A 2D form of Sn3H (with Cl for the outermost H) was studied in r2SCAN meta-GGA (remark: doubtful), where its work function φ equals 6.49 eV.